## bare W(110), TaCl5 adsorbed on a full inhibitor layer of butanethiol (bound by BuSH → C4H9S* + ½ H2; 6.1 per nm²), 1.48 nm² cell
optB88-vdW//r2SCAN+rVV10 results
remark: not checked against measurements
non-dissociative adsorption energy (negative if bound): -0.79 eV

## a-Si3N4 slab terminated by NH2 (4.3 nm⁻²) and NH (4.3 nm⁻²), tetrakis(dimethylamido)hafnium adsorbed on a full inhibitor layer of benzoic acid (bound by PhCOOH + NH2* → C7H5O2* + NH3; 4.3 per nm²), 1.16 nm² surface unit cell
rev-vdW-DF2//r2SCAN+rVV10 results
remark: not checked against measurements; one patch of a glass that a learned potential made; the slab has a lower form
non-dissociative adsorption energy (negative if bound): -0.67 eV

## amorphous HfO2 with 6.7 OH per nm², reaction O-H* + HfCpCl3 → O-HfCl3* + CpH (HfCpCl3 = trichloro(cyclopentadienyl)hafnium) at a full inhibitor layer of butanethiol (bound by BuSH + OH* → C4H9S* + H2O; 3.3 per nm²), 1.19 nm² cell
HSE06-D3(BJ)//r2SCAN+rVV10 results
remark: not checked against measurements; a surface atom is drawn up, over an unknown barrier; one patch of a glass that a learned potential made
energy change of reaction from isolated reactants to adsorbed products: 0.18 eV

## bare Cu(111) slab, reaction Ru(chd)(CO)3 → Ru(chd)(CO)2* + CO* (Ru(chd)(CO)3 = tricarbonyl(1,3-cyclohexadiene)ruthenium) at a full inhibitor layer of acetic acid (bound by AcOH → C2H3O2* + ½ H2; 6.7 per nm²), less one molecule per cell,, 1.48 nm² surface unit cell
r2SCAN+rVV10 results
remark: not checked against measurements
energy change of reaction from isolated reactants to adsorbed products: 0.12 eV

## clean (100)-oriented TiN surface, reaction MoO2Cl2 → MoO2Cl* + Cl* at a full inhibitor layer of iodoethane (bound by EtI → C2H5* + I*; 1.7 per nm²), 1.78 nm² surface unit cell
r2SCAN+rVV10 results
Bader charge on the reacting Ti atom in the transition state: 1.91 e
Bader charge on the reacting Mo atom in the transition state: 1.78 e
Bader charge on the reacting Cl atom in the transition state: -0.68 e

## bare Ru(0001) slab, tris(acetylacetonato)ruthenium adsorbed on a full inhibitor layer of butanethiol (bound by BuSH → C4H9S* + ½ H2; 5.7 per nm²), less one molecule per cell,, 1.57 nm² surface unit cell
transition-state theory on rev-vdW-DF2//r2SCAN+rVV10 results
remark: not checked against measurements; with estimated vibrations
Arrhenius parameter E_a of molecular desorption at 250 °C: 0.70 eV
log10 of the molecular desorption rate constant in s⁻¹ at 150 °C: 11.2
log10 of the molecular desorption rate constant in s⁻¹ at 250 °C: 12.9

## bare Mo(110), reaction [C6H13S]* + MoCl5 → Cl* + [C6H13S]MoCl4* at a full inhibitor layer of hexanethiol (bound by HexSH → C6H13S* + ½ H2; 5.9 per nm²), 1.54 nm² cell, gas at 10 Pa
transition-state theory on r2SCAN+rVV10 results
remark: not checked against measurements; each molecule is taken to wait as the bound ion; from a constrained structure, not a true saddle; the adsorbed precursor is ionized, so this holds only at about one per cell; the top may be a constrained point on the way into the layer; with estimated vibrations
Arrhenius parameter E_a for the rate constant from the adsorbed state at 400 °C: 2.19 eV
log10 of the attempt frequency for reaction from the adsorbed state in s⁻¹ at 400 °C: 12.2
lg(k/s⁻¹) for the reaction starting from the adsorbed state, 400 °C: -4.2
base-10 logarithm of the per-site forward rate in s⁻¹ at 400 °C, assuming no reverse reaction: -7.1

## 4H-SiC(0001), with one OH on each top Si atom, (cyclopentadienyl)tris(dimethylamido)hafnium adsorbed, 0.98 nm² cell
transition-state theory on ωB97M-V//r2SCAN+rVV10 results
remark: not checked against measurements; on the hexagonally stacked one of this polytype's two terraces
Arrhenius parameter E_a of molecular desorption at 250 °C: 0.76 eV
log10 of the molecular desorption rate constant in s⁻¹ at 150 °C: 10.0
log10 of the molecular desorption rate constant in s⁻¹ at 250 °C: 11.8
log10 of the molecular desorption rate constant in s⁻¹ at 350 °C: 12.9

## OH-covered Cu2O(100) (5.6 bridging OH per nm²), a model for native Cu oxide, reaction C2H5O* + H2O → EtOH + OH* at a full inhibitor layer of ethanol (bound by EtOH + OH* → C2H5O* + H2O; 5.6 per nm²), 1.43 nm² surface unit cell
r2SCAN+rVV10 results
zero-point correction to the TS energy referenced to the separated reactants: 0.06 eV

## hydroxylated monoclinic ZrO2(-111), with 4.5 bridging OH per nm², reaction O-H* + MoO2(acac)2 → O-MoO(OH)(acac)2* (MoO2(acac)2 = bis(acetylacetonato)dioxomolybdenum), 1.33 nm² cell
optB88-vdW//r2SCAN+rVV10 results
remark: r2SCAN+rVV10 missed its lab check on barriers; crowded by its periodic images
transition-state energy relative to the separated reactants: -0.67 eV

## Si(100)-(2×1), with one Cl on each dimer atom, reaction MoOCl4 → MoOCl4 (which only trades Cl with the surface, and is left with no bond to it), 1.18 nm² cell
rev-vdW-DF2//r2SCAN+rVV10 results
remark: r2SCAN+rVV10 missed its lab check on barriers; the saddle covers only part of the step
activation barrier from the adsorbed state: 0.94 eV
transition-state energy relative to the separated reactants: 0.54 eV

## low-cristobalite SiO2(101) carrying 4.9 Si-H moieties per nm², reaction Si-H* + Hf(NEtMe)4 → Si-NEtMe* + HfH(NEtMe)3 (Hf(NEtMe)4 = tetrakis(ethylmethylamido)hafnium), cell footprint 1.63 nm², gas pressure set to 10 Pa
transition-state theory on HSE06-D3(BJ)//r2SCAN+rVV10 results
remark: r2SCAN+rVV10 missed its lab check on sticking probabilities; an unconfirmed saddle; with estimated vibrations
common logarithm of the net per-site reaction rate in s⁻¹ at 150 °C, competition from other reactions ignored: -3.1
common logarithm of the net per-site reaction rate in s⁻¹ at 250 °C, competition from other reactions ignored: -3.7
common logarithm of the net per-site reaction rate in s⁻¹ at 350 °C, competition from other reactions ignored: -4.1
common logarithm of the net per-site reaction rate in s⁻¹ at 450 °C, competition from other reactions ignored: -4.3

## hydroxyl-covered hexagonal La2O3(0001) (OH coverage 10.0 nm⁻²), reaction O-H* + MoF6 → O-MoF5* + HF (with that O pulled off the surface in the product's settled form), 1.20 nm² surface unit cell
rev-vdW-DF2//r2SCAN+rVV10 results
remark: r2SCAN+rVV10 missed its lab check on barriers; a higher saddle may lie on the way; an unconfirmed saddle; the slab has a lower form; the surface has many forms, and lower ones may exist
transition-state energy relative to the separated reactants: -1.41 eV

## Si0.5Ge0.5(100)-(2×1):H (1 H per dimer atom), reaction Si-H* + Si3H8 → Si-SiH(SiH3)2* + H2, cell footprint 1.22 nm², gas pressure set to 10 Pa
transition-state theory on HSE06-D3(BJ)//r2SCAN+rVV10 results
remark: r2SCAN+rVV10 missed its lab check on sticking probabilities; one random arrangement of the alloy; with estimated vibrations
lg(k/s⁻¹) for the reaction starting from the adsorbed state, 250 °C: -7.1

## amorphous WO3 with 4.1 OH per nm² (a model of tungsten's native oxide), carrying the product of MoF6 → MoF5* + F*, H2 adsorbed, cell footprint 1.46 nm², gas pressure set to 10 Pa
transition-state theory on HSE06-D3(BJ)//r2SCAN+rVV10 results
remark: not checked against measurements; one patch of a glass that a learned potential made; the precursor's own reaction is doubtful
log10 θ_mol,eq (fractional, non-reactive) at 250 °C: -7.8

## bare C54-TiSi2(001), reaction C6H6N* + H2O → aniline + OH* at a full inhibitor layer of aniline (bound by aniline → C6H6N* + H*; 4.5 per nm²), 1.57 nm² cell, gas at 10 Pa
transition-state theory on optB88-vdW//r2SCAN+rVV10 results
remark: r2SCAN+rVV10 missed its lab check on layers' densities and losses; a higher saddle may lie on the way; a lower path may exist; the loss may only thin the layer; the saddle may be that of another motion; the slab has a lower form
common logarithm of the net per-site reaction rate in s⁻¹ at 150 °C, competition from other reactions ignored: -5.6
common logarithm of the net per-site reaction rate in s⁻¹ at 250 °C, competition from other reactions ignored: -3.4
common logarithm of the net per-site reaction rate in s⁻¹ at 350 °C, competition from other reactions ignored: -1.9
common logarithm of the net per-site reaction rate in s⁻¹ at 450 °C, competition from other reactions ignored: -0.9